Calculated properties

chalcopyrite MgSiP2 (space group I-42d) | mTASK | calculated smallest direct gap 2.490 eV; vs expt.: band gap = 2.03 eV (chalcopyrite)
CdZn$_{4}$Se$_{5}$ (space group R3m), under biaxial strain of -1.5% in the (0001) plane | Stillinger-Weber (force field) | volume 23.3 Å³/atom
Cu$_{2}$SnBr$_{6}$ (space group R-3) | r2SCAN+D3(BJ)-ATM | calculated smallest direct gap 0.442 eV
zinc-blende GaSb (space group F-43m), at 2 GPa | DFT (PBEsol) | bulk modulus 61 GPa; vs expt.: GaSb (F-43m) at ambient pressure: bulk modulus = 56 GPa (polycrystal, 298 K)